DFT results

With HSE06+D3, we obtain for a two-dimensional (2D) nanosheet of Sc₂Se₃ (P3̄m1, trigonal) (2 ML) an IP of 6.97 eV. Calculations on TaMo₂N₃ (P3̄1m, trigonal) with AM05 yield a density of states within about 0.4 eV of the Fermi energy of 0.421 states/eV per atom. With DFT-PBEsol, we obtain for a vanadium substitutional on Ti (5-fold site) in bronze-phase TiO₂ (1 of 12 replaced) a net spin magnetization integrated over the cell of 1 μ_B and a largest atomic spin magnetic moment of 0.646 μ_B. With AM05, we obtain for Ag substituting for Au in Pd3AuBi6Sb2 (R-3) (1 in 4) a density of states within about 0.4 eV of the Fermi energy of 0.461 states/eV per atom. Calculations on a neutral missing Cu atom (v_Cu) in LaCuAuGe₂ (I4̄m2, tetragonal) (25-atom host supercell, chemical potentials taken from the elemental phases) with vdW-DF-cx (remark: doubtful: it includes the strain energy of another functional's geometry) yield a formation energy E_f of 0.74 eV. When undoped BeSe (adamantine, F-43m) is measured, the band gap is 4.3 eV (300 K). With mBJ, we obtain for an I substitutional on Se (I_Se) in zincblende BeSe (3.7% I doping) a calculated largest energy gap near the Fermi level of 3.549 eV and a calculated gap between the highest occupied and lowest unoccupied levels of 0.000 eV. Calculations on a BaPd₂P₄(100) slab (I4/mmm, tetragonal) (6.8 Å thick film) with DFT (r2SCAN) yield a mean nearest-neighbour distance of 2.365 angstrom, a slab thickness between the outermost nuclei of 6.486 angstrom and a shortest interatomic contact of 2.170 angstrom. Calculations on Zr₃Rh₂PdAl₃ (P6̄2m, hexagonal) with SevenNet-l3i5 (machine-learned potential) yield a volume of 17.6 Å^3/atom. With hybrid DFT (HSE06), we obtain for Ag₂Ga₂SSe₃ (C2, monoclinic) a shortest interatomic contact of 2.308 angstrom. With DFT-PBEsol, we obtain for BaZnGa (Pnma, orthorhombic) a calculated band-gap energy of 0.00 eV. With hybrid DFT (HSE06), we obtain for Pb2Cd2SSe3 (P1) a calculated largest energy gap near the Fermi level of 1.925 eV and a calculated gap between the highest occupied and lowest unoccupied levels of 1.925 eV. With DFT-PBEsol, we obtain for a neutral Ir vacancy in Y2IrIn (P4/mmm) (32-atom cell, from the pure elements) a formation energy E_f of 1.16 eV. With r²SCAN+D3(BJ), we obtain for a Cr substitutional on Mo (Cr_Mo) (site 2 of 2) in VMo₂TaS₈ (Pmm2, orthorhombic) (1 of 4 replaced) (remark: doubtful: the cells may be in different spin or electronic states, so their differences needn't come from the stated change) a density of states within about 0.4 eV of the Fermi energy of 0.359 states/eV per atom. With r²SCAN+SOC, we obtain for a neutral Au vacancy in Ba2Au (I4/mcm) (24-atom cell) a density of states within about 0.4 eV of the Fermi energy of 0.962 states/eV per atom. In experiments on LiNbO3 (R3c), the optical gap is 3.78 eV. Calculations on ferroelectric LiNbO₃ (R3c, rhombohedral) with PBEsol+U yield a calculated largest energy gap near the Fermi level of 3.539 eV and a calculated gap between the highest occupied and lowest unoccupied levels of 3.539 eV. Calculations on NbW3S8 (Pm) with rVV10 (remark: without LO-TO splitting) yield a highest Γ-point phonon frequency of 394 1/cm.